DFT results

formula, space group, system, method, remark, spin-spin dipolar zero-field splitting parameter D [MHz], magnitude of the spin-spin contribution to the fine-structure parameter E [MHz]
cubic In₂O₃, -, "substitutional nitrogen impurity at the oxygen site (N_O), Q = +3, S = 1, ~C1", r2SCAN on HSE06 geometries, such values missed their lab check; not corrected for spin contamination, 35196, 270
4H-SiC, -, "native carbon interstitial (Cᵢ), 4H polytype, charge state 0, S = 1, approximately Cs symmetry", r2SCAN on HSE06 geometries, such values missed their lab check; not corrected for spin contamination; values under 150 MHz may be the supercell's, 2470, 115
α-Al₂O₃, "R3̄c, #167", "substitutional zinc impurity at the aluminum site (Zn_Al), Q = +1, S = 1, ~C3", PBEsol on HSE06 geometries, such values missed their lab check; not corrected for spin contamination, -241, 0.00
diamond cubic Si, -, "magnesium at a substitutional site (Mg_Si), net charge 0, S = 1 spin state, roughly trigonal (C_3v)", DD-PBE0 on HSE06 geometries, such values missed their lab check; not corrected for spin contamination, 436, 0.00
α-quartz SiO₂, "P3₂21, #154", "germanium–oxygen defect pair (Ge_Si–Oᵢ), Q = +2, S = 1, ~C1", r2SCAN on HSE06 geometries, such values missed their lab check; not corrected for spin contamination; values under 150 MHz may be the supercell's, 57601, 112
w-AlN, -, "substitutional silicon impurity at the nitrogen site (Si_N), +2 charge state, S = 3/2, near-C3v symmetry", PBEsol on HSE06 geometries, such values missed their lab check; not corrected for spin contamination; values under 150 MHz may be the supercell's, -51, 0.00